gas-phase reaction SiCl(CH3)3 + PH3 → CH3Si(CH3)2PH2 + HCl / r²SCAN-D4//ωB97X-D3(BJ) (remark: the same calculation in ωB97M-V missed its lab check on activation energies) / relative enthalpy ΔH of the singlet TS in step 2 of 2 at 298 K (separated reactants as zero) 136.1 kJ/mol
Mg_1 on Ag(111), adsorbed without reacting with the surface / r²SCAN+rVV10 (remark: this method missed its lab check) / energy released on adsorbing a free atom from vacuum (positive if exothermic) 1.53 eV
diffusion of the pair of substitutional B and a vacancy on Si sites along the (211) twin boundary in C11b MoSi2 / RPBE (remark: not checked against measurements) / segregation energy referenced to the identical defect in bulk MoSi2 (negative values favor segregation) -1.76 eV
OsAl in Pm-3m, Hf migration by the vacancy mechanism, on Al's site, paired with a vacancy of Al / RPBE on r²SCAN geometries (remark: not checked against measurements; in the lowest pair an atom of Os has filled the Al vacancy and left its own site empty) / vacancy–solute binding energy, positive for attraction 0.17 eV
CF3CO* → CF2CO* + F* on Rh(100) / r²SCAN+rVV10//rev-vdW-DF2 (remark: not checked against measurements) / reaction energy relative to isolated adsorbed species, without coadsorbate interactions -0.13 eV
hafnium zirconate in Pc, S(O), O site, CN = 2 Hf + 2 Zr, ⟨d⟩ = 2.19 Å, M = 1 μB (q = +5) and 0 μB (q = +4), metastable geometry for q = +5 / DFT-HSE06 (remark: it has rearranged away from the named sites; one charge is never the lowest (negative U); an unsure charge correction; a lower structure may be missing; the host itself traps this carrier about as well) / transition level (5+/4+) above E_v 0.15 eV / transition level (5+/4+) below E_c 5.47 eV
InP (110) surface, bare before adsorption, with 4.1 × 10¹⁴ O atoms/cm² adsorbed, reaction H2O(g) → O(surface) + H2(g), 1.47 nm² supercell / rev-vdW-DF2//r²SCAN+rVV10 (remark: r2SCAN+rVV10 missed its lab check on metals; a rebuilt layer, which a real surface needn't reach) / average ΔE of reaction over the coverage range from zero to the present coverage -0.55 eV
As vacancy near the Al2O3/In0.5Ga0.5As(001) interface with As termination, 9.7 Å into the In0.5Ga0.5As from interface 1, the upper As-terminated (001) face of In0.5Ga0.5As against Al2O3, at a site bonded to 2 Ga + 2 In, Fermi level at the VBM of In0.5Ga0.5As, against grey As / DFT-r2SCAN (remark: one site in one model; not checked against measurements) / formation energy of the defect with charge q = +3 3.35 eV / formation energy of the defect with charge q = +1 2.31 eV / formation energy of the defect with charge q = 0 2.80 eV / formation energy of the defect with charge q = -2 4.06 eV
monoclinic Hf0.25Zr0.75O2, space group P21/c, doped with magnesium (6.25% of cation sites) and containing 3.12% compensating oxygen vacancies, relaxed lattice parameters and positions (zero stress), one Zr23Hf7Mg2O62 SQS, no configurational averaging / DFT-PBEsol (remark: not checked against measurements) / pseudocubic lattice parameter, shortest axis 5.128 angstrom / length of the middle pseudocubic axis 5.170 angstrom / longest edge of the pseudocubic cell 5.291 angstrom
elemental silicon, B(Si)-Se(Si), charge 0, spin 1/2, about Cs symmetry, nucleus: Si with 3 Si at 2.34 to 2.35 Å and 1 Se at 2.51 Å, 4.02 Å from the atom with the most spin / DFT-HSE06 (remark: probably depends on the cell's size; the isotropic part lacks core polarization) / ²⁹Si a_iso -18.1 MHz / ²⁹Si anisotropic hyperfine parameter b (with A∥ = a + 2b) -9.89 MHz
clean aluminum (111) surface, reaction CCTBA → CO* + C11H10Co2O5* (dissociative adsorption), 1.10 nm² supercell / RPBE//r²SCAN+rVV10 (remark: not checked against measurements; a more strongly bound state lies off this path) / precursor-state adsorption energy before reaction (negative = bound) 0.25 eV
Si2N2O in Cmc21, Al on Si's site next to O on N's site, charge +1, spin 1/2, about C1 symmetry, nucleus: Si with 1 O at 1.61 Å and 3 N at 1.70 to 1.78 Å, 1.78 Å from the atom with the most spin / DD-PBE0 on HSE06 geometries / Voronoi spin population of the atom -0.003 electrons